DFT results

BeGaON [Pca21] by HSE → total magnetic moment per atom 0.00 μ_B/atom
Cd₂PI [I-42d, no. 122] by r²SCAN → total magnetic moment per atom 0.00 μ_B/atom
CdAlSbSe [Pmn21] by r2SCAN+rVV10 → total magnetic moment per atom 0.00 μ_B/atom
Cd(OH)Br [P6₃mc, no. 186] by HSE06+D3 → total magnetic moment per atom 0.00 μ_B/atom
Ti₈Al₄CN₃ [P-3m1, no. 164] by r2SCAN+rVV10 → total magnetic moment per atom 0.00 μ_B/atom
Zr₂RhAl₃ [R-3m, no. 166] by r²SCAN → total magnetic moment per atom 0.23 μ_B/atom
HoNiCu4 [P-6m2] by r²SCAN (remark: 4f moments left out) → total magnetic moment per atom 0.00 μ_B/atom
Mg2CdO3 [P-3m1] by HSE → total magnetic moment per atom 0.00 μ_B/atom
LaWO4Cl [Pnma] by r²SCAN → total magnetic moment per atom 0.00 μ_B/atom
Zr5Sn3N [P63/mcm] by r²SCAN → total magnetic moment per atom 0.00 μ_B/atom
NaSc₃Se₄ [P6₃/mmc, no. 194] by r²SCAN → total magnetic moment per atom 0.00 μ_B/atom
Ca₂Cu₁₇ [R-3m, no. 166] by r²SCAN → total magnetic moment per atom 0.00 μ_B/atom